First-principles data

crystal & case & theory & remark & result \\
\hline
rutile-type TiO₂ with 2 substitutional Al on the Ti sublattice and 1 vacancy on the O sublattice per 8-formula-unit cell & single quasirandom supercell with Cm symmetry at zero stress & GGA-PBEsol & not checked against measurements & computed band gap 2.2 eV \\
substitutional fluorine impurity (F_O) in amorphous In-Ga-Zn-O of composition In:Ga:Zn = 1:3:6 & O site, original bond lengths 1.83 Å (Ga), 2.04 Å (Zn), 2.13 Å (In) & DD-PBE0 & a learned potential made the glass; not checked against measurements; one site in one model & V_O filling energy per ½F₂ (charge 0 vacant, +1 occupied, εF at the CBM, negative if energy is released) -4.06 eV; V_O filling energy per ½F₂ (charge +2 vacant, +1 occupied, εF at the CBM, negative if energy is released) -4.84 eV \\
one indium atom on an unsupported 1H-MoS₂ monolayer with two neighbouring sulfur vacancies on the upper side & - & rev-vdW-DF2 on r2SCAN+rVV10 geometries & the same calculation in r2SCAN+rVV10 missed its lab check & E_bind at the most favourable binding site, free-atom reference, positive when bound 2.48 eV; saddle-point energy for permeation relative to the free atom 2.47 eV; relative energy of the deepest site (zero: adatom on pristine sheet) -1.21 eV; ΔETS for passing through the sheet (ref. adatom on pristine sheet) 3.74 eV \\
electron-impact cracking of Zr(CF₃)Cl₃ gas to ZrCl₃⁺ + CF₃ + 2e⁻ & - & PBE0-D3(BJ)//ωB97X-D3(BJ) & not checked against measurements & thermodynamic threshold energy at 0 K 10.47 eV \\
one H2 molecule on free-standing graphene with a divacancy whose 4 rim atoms are replaced by N & - & HSE06-D3(BJ) on r2SCAN+rVV10 geometries & r2SCAN+rVV10 missed its lab check on the few such cases measured; the molecule can also react with the sheet & physisorption energy (negative if bound) -0.108 eV \\
wurtzite-type AlN with neodymium substituted on 16.7% of the cation sites & 0 GPa, one Al₄₀Nd₈N₄₈ quasirandom supercell, lowest of the unconstrained ferroelectric switching paths found, 48 formula units & r2SCAN+rVV10 & not checked against measurements; the saddle is unconfirmed & transition-state energy for polarization switching, relative to the initial polar state 64.0 meV per formula unit \\
amorphous Si₃₆O₇₅H₆ cell representing SiO₂ with one OH per six silicon atoms & one Ne atom, at the minimum-energy site of one simulation cell, centre 3.15 Å from the closest atom of the guest-free glass, closest contact Ne···O = 3.15 Å & r2SCAN+rVV10 & not checked against measurements; the glass is a bond-switching model & dissolution energy (referenced to the free gas, negative if favorable) -0.17 eV; ZPE term in the dissolution energy 0.01 eV \\
gas-phase dissociation WF5(SMe) → WF4(SMe) + F & - & B2GP-PLYP-D3(BJ)//ωB97X-D3(BJ) & not checked against measurements & bond cleavage energy at 0 K 4.21 eV \\
entrance-channel complex of the gas-phase Ru(CO)₃ + CH₃CH₂I → Ru(C₂H₅)I(CO)₃ oxidative addition & singlet state & ωB97M-V//ωB97X-D3(BJ) & not checked against measurements & ΔH(298 K) relative to separated reactants -110.6 kJ mol⁻¹ \\
amorphous InGaZnO_x (In/Ga/Zn molar ratio 2/1/1) & Ga atom (bonded to 5 O; 3.26 Å from the defect) at interstitial H (charge -1; as a hydroxyl; nearest metals In at 2.5 Å, In at 2.7 Å, Zn at 2.8 Å, Zn at 2.8 Å and In at 2.9 Å) & HSE06 on r2SCAN geometries & such values missed their lab check; a learned potential made the glass; the structure isn't a minimum in HSE06; metals trap two of the electrons, and in HSE06 such forms are almost never as stable as charge +1; includes a lasting rearrangement of the glass & gallium-71 quadrupolar coupling C_Q 15.2 MHz \\
Li-doped m-ZrO₂ (P21/c), 6.25 cat% Li, with 4.69% compensating O vacancies & relaxed lattice parameters and positions (zero stress), one Zr₃₀Li₂O₆₁ SQS, no configurational averaging & GGA-PBEsol & not checked against measurements & computed band gap (counting any defect levels) 3.6 eV \\
zinc-blende InP & migration of the Ga_In–V_In pair, path: the lowest for long-range travel, charge -3 & GGA-PBEsol & the same calculation in r2SCAN missed its lab check & lowest principal component of the activation elastic dipole tensor, transition state minus the orientation average of the ground state (positive if the crystal expands) -3.3 eV; middle principal value of the elastic dipole difference between the transition state and the orientational average of the ground state, positive for expansion -1.1 eV; maximum eigenvalue of the elastic dipole difference P_saddle − ⟨Pgs⟩, with ⟨ ⟩ the average over orientations (positive = expansive) 4.5 eV \\
amorphous InGaZnO_x (In/Ga/Zn molar ratio 4/2/3) & O atom (bonded to 1 In, 1 Ga and 2 Zn at 1.92 to 2.37 Å), no defects, quench #4 & HSE06 on r2SCAN geometries & such values missed their lab check; a learned potential made the glass & ¹⁷O quadrupolar coupling constant C_Q -2.28 MHz \\
Al(CH₂CHCH₂)(C₂H₅)₂ adsorbate on the Al/Ni-terminated NiAl(110) facet & - & detailed balance with unit sticking on r2SCAN+rVV10//rev-vdW-DF2 & the same calculation in rev-vdW-DF2 missed its lab check on binding energies & log10 of the rate constant for desorption in s⁻¹ at 200 °C 0.5; log10 of the rate constant for desorption in s⁻¹ at 300 °C 3.7; log10 of the rate constant for desorption in s⁻¹ at 400 °C 5.8 \\
amorphous InGaZnO₄ cooled from the melt at 270 K/ps & H atom (neighbours Zn at 1.69 Å (which has 3 O), In at 1.92 Å (5 O); nearest O at 2.84 and 2.90 Å) at an O vacancy holding one H (charge +1; as H on metal; the missing O was bonded to 1 In, 1 Ga and 2 Zn; nearest metals Zn at 1.6 Å, In at 2.2 Å, Zn at 2.6 Å, Ga at 3.1 Å and In at 3.4 Å) & r²SCAN & such values missed their lab check, which had only other elements; a learned potential made the glass; includes a lasting rearrangement of the glass & nuclear quadrupole coupling constant C_Q of ²H 0.058 MHz; EFG tensor asymmetry 0.25 \\
Si(OH)₂F-OSi(OH)₃ + HF₂⁻ + NH₄⁺ reaction (aqueous, Si-O cleavage, SiO₂ cluster model) & 3 extra explicit H2O, [preassociated etchant] = 1 M, associative mechanism & ωB97M-V/SMD//B3LYP-D4 & this method missed its lab check & effective activation Gibbs energy at 25 °C (maximum rise above the lowest preceding minimum, reactants included) 41.6 kJ mol⁻¹; decadic logarithm of the Eyring–Polanyi rate per bond in s⁻¹ at 25 °C with the pre-formed etchant complex at 1 mol dm⁻³ 5.5 \\